Formula	System	Functional	Remark	Ground-state IAO charge of S [e]
single-layer MoS2 with an amorphous SiO2 overlayer	S atom (bonded to 3 Mo at 2.35 to 2.36 Å; 1.0 Å from the defect's centre; 1.8 Å into the monolayer MoS2 from the interface) at an S vacancy (charge +1; spin moment 1 μB; 1.5 Å into the monolayer MoS2 from the interface) in a stack	HSE06 on HSE06+D3(BJ) geometries	one small model of the interface; includes a wider rearrangement of the stack; atoms move off their sites	-0.17